Simulation summary

cubic In₂O₃, Ca_{In} defect, charge +1, spin 1, on the In site with 6 O at a mean 2.18 Å, about Ci symmetry, nucleus: Ca with 6 O at 2.28 to 2.37 Å, part of the defect, 2.37 Å from the atom with the most spin by DD-PBE0 on HSE06 geometries (remark: a lower, rearranged state exists; the isotropic part lacks core polarization) => isotropic ⁴³Ca hyperfine coupling a 2.27 MHz, axial ⁴³Ca hyperfine coupling b (A∥ = a + 2b) -0.20 MHz